## bare Ru(0001) surface, bis(acetylacetonato)dicarbonylruthenium adsorbed on a full inhibitor layer of acetic acid (bound by AcOH → C2H3O2* + ½ H2; 7.6 per nm²), less one molecule per cell,, in-plane cell area 1.57 nm²
r2SCAN+rVV10 results
nearest-neighbour distance from the molecule's H to inhibitor O: 2.12 angstrom
precursor Ru height relative to the top of the undisturbed layer (highest heavy atom): 3.4 angstrom
net Bader charge of the adsorbed molecule: -0.01 e

## bare TiN(100) surface, tricarbonyl(trimethylenemethane)ruthenium adsorbed on a full inhibitor layer of methanesulfonic acid (bound by MeSO3H → CH3SO3* + ½ H2; 5.6 per nm²), in-plane cell area 1.78 nm²
r2SCAN+rVV10 results
remark: its electronic state is in doubt
nearest-neighbour distance from the molecule's H to inhibitor O: 2.51 angstrom
precursor Ru height relative to the top of the undisturbed layer (highest heavy atom): 4.1 angstrom
net Bader charge of the adsorbed molecule: 0.00 e